DFT results

Calculations on Mn$_2$TaO$_5$ in Cmcm with r2SCAN+U yield a manganese 3d density of states at the Fermi energy per eV per manganese atom of 0.62, a tantalum 5d density of states at the Fermi energy per eV per tantalum atom of 0.096 and an oxygen 2p density of states at the Fermi energy per eV per oxygen atom of 0.21.

Calculations on WFe2B4 in Immm with DFT-r2SCAN yield a tungsten 5d density of states at the Fermi energy per eV per tungsten atom of 0.42, an iron 3d density of states at the Fermi energy per eV per iron atom of 0.70 and a boron 2p density of states at the Fermi energy per eV per boron atom of 0.056.

With DFT-r2SCAN, we obtain for Y$_4$Ir$_7$Sn$_6$ in Im-3m an yttrium 4d density of states at the Fermi energy per eV per yttrium atom of 0.40, an iridium 5d density of states at the Fermi energy per eV per iridium atom of 0.36, a tin 5s density of states at the Fermi energy per eV per tin atom of 0.011 and a tin 5p density of states at the Fermi energy per eV per tin atom of 0.14.

Calculations on Zr$_2$Ni$_3$CuAl$_2$ in P3m1 with DFT-r2SCAN yield a zirconium 4d density of states at the Fermi energy per eV per zirconium atom of 0.56, a nickel 3d density of states at the Fermi energy per eV per nickel atom of 0.25, a copper 3d density of states at the Fermi energy per eV per copper atom of 0.065 and an aluminum 3p density of states at the Fermi energy per eV per aluminum atom of 0.29.

Calculations on Sr$_2$CoCuSn$_4$ in Amm2 with DFT-r2SCAN yield a strontium 4d density of states at the Fermi energy per eV per strontium atom of 0.37, a cobalt 3d density of states at the Fermi energy per eV per cobalt atom of 0.63, a copper 3d density of states at the Fermi energy per eV per copper atom of 0.14, a tin 5s density of states at the Fermi energy per eV per tin atom of 0.042 and a tin 5p density of states at the Fermi energy per eV per tin atom of 0.34.

Calculations on Ti$_2$Co$_2$Pt$_2$ZnAl in P-4m2 with DFT-r2SCAN yield a titanium 3d density of states at the Fermi energy per eV per titanium atom of 0.67, a cobalt 3d density of states at the Fermi energy per eV per cobalt atom of 0.27, a platinum 5d density of states at the Fermi energy per eV per platinum atom of 0.14, a zinc 3d density of states at the Fermi energy per eV per zinc atom of 0.007 and an aluminum 3p density of states at the Fermi energy per eV per aluminum atom of 0.20.

Calculations on Zr$_4$AuZn$_5$ in C2/m with DFT-r2SCAN yield a zirconium 4d density of states at the Fermi energy per eV per zirconium atom of 1.05, a gold 5d density of states at the Fermi energy per eV per gold atom of 0.10 and a zinc 3d density of states at the Fermi energy per eV per zinc atom of 0.018.

Calculations on Zr$_3$Fe$_3$CuGe$_2$ in P-62m with DFT-r2SCAN yield a zirconium 4d density of states at the Fermi energy per eV per zirconium atom of 0.46, an iron 3d density of states at the Fermi energy per eV per iron atom of 0.39, a copper 3d density of states at the Fermi energy per eV per copper atom of 0.081, a germanium 4s density of states at the Fermi energy per eV per germanium atom of 0.007 and a germanium 4p density of states at the Fermi energy per eV per germanium atom of 0.12.

Calculations on HfZr$_2$NiRu$_2$Al$_3$ in Amm2 with DFT-r2SCAN yield a hafnium 5d density of states at the Fermi energy per eV per hafnium atom of 0.59, a zirconium 4d density of states at the Fermi energy per eV per zirconium atom of 0.65, a nickel 3d density of states at the Fermi energy per eV per nickel atom of 0.49, a ruthenium 4d density of states at the Fermi energy per eV per ruthenium atom of 0.56 and an aluminum 3p density of states at the Fermi energy per eV per aluminum atom of 0.48.

With r2SCAN+rVV10, we obtain for TaV$_2$Te$_6$ in C2/m a tantalum 5d density of states at the Fermi energy per eV per tantalum atom of 0.36, a vanadium 3d density of states at the Fermi energy per eV per vanadium atom of 0.61, a tellurium 5s density of states at the Fermi energy per eV per tellurium atom of 0.003 and a tellurium 5p density of states at the Fermi energy per eV per tellurium atom of 0.15.

With DFT-r2SCAN, we obtain for Y$_2$Si in P-62m an yttrium 4d density of states at the Fermi energy per eV per yttrium atom of 0.42 and a silicon 3p density of states at the Fermi energy per eV per silicon atom of 0.14.

With DFT-r2SCAN, we obtain for CaMo$_{13}$P$_9$ in P-6m2 a calcium 3d density of states at the Fermi energy per eV per calcium atom of 0.13, a molybdenum 4d density of states at the Fermi energy per eV per molybdenum atom of 0.80 and a phosphorus 3p density of states at the Fermi energy per eV per phosphorus atom of 0.098.

With r2SCAN+U, we obtain for KCr3F9 in Amm2 a chromium 3d density of states at the Fermi energy per eV per chromium atom of 0.36 and a fluorine 2p density of states at the Fermi energy per eV per fluorine atom of 0.016.

With DFT-r2SCAN, we obtain for La$_2$Rh$_3$Ga in R-3m a lanthanum 5d density of states at the Fermi energy per eV per lanthanum atom of 0.33, a lanthanum 4f density of states at the Fermi energy per eV per lanthanum atom of 0.055, a rhodium 4d density of states at the Fermi energy per eV per rhodium atom of 0.28, a gallium 4s density of states at the Fermi energy per eV per gallium atom of 0.009 and a gallium 4p density of states at the Fermi energy per eV per gallium atom of 0.33.

With DFT-r2SCAN, we obtain for TmNiSn in Pnma a thulium 5d density of states at the Fermi energy per eV per thulium atom of 0.52, a nickel 3d density of states at the Fermi energy per eV per nickel atom of 0.46, a tin 5s density of states at the Fermi energy per eV per tin atom of 0.020 and a tin 5p density of states at the Fermi energy per eV per tin atom of 0.35.

With DFT-r2SCAN, we obtain for Au5In4Sn in I4/m a gold 5d density of states at the Fermi energy per eV per gold atom of 0.069, an indium 5s density of states at the Fermi energy per eV per indium atom of 0.14, an indium 5p density of states at the Fermi energy per eV per indium atom of 0.35, a tin 5s density of states at the Fermi energy per eV per tin atom of 0.075 and a tin 5p density of states at the Fermi energy per eV per tin atom of 0.60.